Computed values

low-density a-InGaZnO$_{4}$ (ρ = 5.53 g/cm³), O atom (bonded to 1 In, 1 Ga and 1 Zn; 3.12 Å from the defect) at interstitial H (charge -1; as a hydroxyl; nearest metals Ga at 2.4 Å, In at 2.6 Å, In at 2.7 Å, Ga at 2.7 Å and Ga at 2.9 Å) / r2SCAN (remark: such values missed their lab check; a learned potential made the glass; metals trap two of the electrons, and in HSE06 such forms are almost never as stable as charge +1) / quadrupole coupling C_Q of ¹⁷O -4.79 MHz / field-gradient asymmetry η 0.88